DFT results

According to harmonic transition-state theory on optB88-vdW//rev-vdW-DF2, *CH3OH → *CH2OH + *H on CH2CHCH2*-precovered Rh(211), 2.8 CH2CHCH2* nm⁻² (slab area 1.07 × 10⁻¹⁴ cm² per cell) (remark: the same calculation in rev-vdW-DF2 missed its lab check on clean surfaces' barriers; any barrier to entering the layer is left out) has a log10 of the reaction probability per collision from the gas (300 °C, if the layer doesn't block it) of -4.6. At the harmonic transition-state theory on r²SCAN+rVV10//rev-vdW-DF2 level, the elementary step (CH3)3CNH2* → CH3C(CH2)(CH3)NH2* + H* on Ir(111) precovered with 1.9 cyclopentadienyl groups per nm² (slab area 1.61 × 10⁻¹⁴ cm² per cell) (remark: the same calculation in rev-vdW-DF2 missed its lab check on clean surfaces' barriers; the layer has a lower arrangement that the search missed; any barrier to entering the layer is left out; may be too fast, as any rise to the separated fragments isn't counted) shows a log10 of the reaction probability per collision from the gas (300 °C, if the layer doesn't block it) of 0.0. At the harmonic transition-state theory on r²SCAN+rVV10//rev-vdW-DF2 level, the reaction RuF5* → RuF4* + F* on Ru(0001) precovered with 13.8 Al per nm² (1.02 nm² cell) (remark: the same calculation in rev-vdW-DF2 missed its lab check on clean surfaces' barriers; may be too fast, as any rise to the separated fragments isn't counted; further bonds break past the saddle) shows a log10 of the reaction probability per collision from the gas (300 °C) of 0.0. At the harmonic transition-state theory on optB88-vdW//rev-vdW-DF2 level, Si2H6* → SiH3SiH2* + H* on Mo(110) precovered with 3.6 Br/nm² (slab area 1.12 × 10⁻¹⁴ cm² per cell) (remark: the same calculation in rev-vdW-DF2 missed its lab check on clean surfaces' barriers; may be too fast, as any rise to the separated fragments isn't counted; a reactant or product has no intact minimum; further bonds break past the saddle) shows a log10 of the reaction probability per collision from the gas (300 °C, if the layer doesn't block it) of 0.0.